[r2SCAN+rVV10] CuGe2Sb2 (space group P3m1): ΔH_f = 0.04 eV per atom
[r2SCANh] TeO3 (space group R-3c): ΔH_f = -0.92 eV per atom [expt.: formation enthalpy = -348 kJ/mol, or -0.902 eV/atom (298 K)]
[r2SCAN+rVV10] Bi2TeSe6 (space group C2/m): ΔH_f = -0.19 eV per atom
[r2SCAN+rVV10] MoF6·H2O (space group C2): ΔH_f = -2.19 eV per atom
[r2SCAN] Hf2Ti3C4 (space group C2/m): ΔH_f = -0.94 eV per atom
[PBEsol] VMo2MnB8 (space group R3m): ΔH_f = -0.53 eV per atom
[r2SCAN+U] LiMg2CoMn2O8 (space group P4_32_12): ΔH_f = -2.18 eV per atom
[r2SCAN] Cs5KAsI3 (space group Pmc2_1), spin-paired calculation: ΔH_f = -1.20 eV per atom